SnSi3C (R3m), (11-20) surface, 5.5 Å film | hybrid DFT (HSE06) | electron work function 4.57 eV
RhIrGe₄(110) surface (I4₁/amd), thickness t = 6.2 Å | PET-OMAD-S (machine-learned potential) | surface energy γ 1.07 J m-2
Cu8Au (Immm) | DFT (r2SCAN) | theoretical density 10.60 g/cc | average nearest-neighbour interatomic distance 2.498 Å | lattice constant a 2.624 Å | b-axis lattice constant 7.795 Å | c lattice constant 10.80 Å | mean bond length at the Cu site for 12-fold coordination 2.584 Å
Sb₂Ga₂O₄SeS (I4mm) | r2SCAN0 (remark: doubtful: it includes the strain energy of another functional's geometry) | formation energy referenced to the P4mm phases of SbGaO₂S and SbGaO₂Se 4.904 meV atom⁻¹
Y4InSe2S (I4/mmm) | PET-MAD-S 1.6 (machine-learned potential) | bulk modulus 75 GPa
LuH2Br (R-3m), sheet, 1 layer | HSE06+D3 | electron affinity (EA) 2.78 eV
GaSc₃O(101̄0) surface (P6₃/mmc), thickness t = 21.0 Å | r2SCAN+rVV10 | electron work function 4.04 eV
CsCl-type FeSi | MS-B86bl | DOS near E_F (about ±0.4 eV) 0.430 states/eV per atom
Sn₄Cu₄Pd₃Ni₅ (Pmmm) | DFT (LDA) (remark: doubtful: it includes the strain energy of another functional's geometry) | formation energy from the elements -0.14 eV per atom
TaNaOCl₄ (C2/m), sheet, 2-layer stack | r2SCAN+D3(BJ) (remark: doubtful: two programs disagree under rev-vdW-DF2) | direction-averaged hole mass m_h (harmonic mean) 2.836 m0
CrMo₄Ta₃ (P4/mmm), substitutional cobalt impurity at the chromium site, sublattice concentration 1/4 | r2SCAN+rVV10 | DOS near E_F (about ±0.4 eV) 0.564 states/eV per atom | spin polarization ratio near the Fermi energy 4.28 % | net spin magnetization integrated over the cell 1.98 μB | maximum site-projected spin moment 1.784 μB
Hf₃S₂Se₂Te₂ (C2), sheet, 1-layer | r2SCAN+D3(BJ) | ionization potential (IP) 5.63 eV